DFT results

crystal & symmetry & method & result \\
\hline
YbClF & P4/nmm & HSE06 & calculated direct band gap 3.25 eV \\
ZnGa$_4$P$_4$S & Imm2 & r²SCAN & ion-clamped dielectric constant 8.53; frequency of the lowest-lying optic mode at the zone centre 81 cm⁻¹; maximum phonon frequency ω$_{max}$ at Γ (with NAC) 401 cm⁻¹ \\